{"formula": "CoPtSi2", "sg": "Pmc21", "case": "(010) surface, 17.7 Å film", "xc": "r2SCAN", "workfunction [eV]": 4.71}
{"formula": "orthorhombic Ta2O5(010)", "sg": "Pmmn, orthorhombic", "case": "13.1 Å film", "xc": "PBE", "VBM depth below vacuum [eV]": 5.60}